{"compound": "amorphous InGaZnO4 quenched at 270 K/ps", "system": "Ga atom (bonded to 4 O; 3.55 Å from the defect) at an O vacancy (charge 0; the missing O was bonded to 2 In and 2 Zn; nearest metals Zn at 1.5 Å, Zn at 1.9 Å, In at 1.9 Å, In at 2.4 Å and Ga at 3.5 Å)", "method": "LAK on r²SCAN geometries", "remark": "such values missed their lab check; a learned potential made the glass", "NQCC C_Q for Ga-71 [MHz]": 9.0}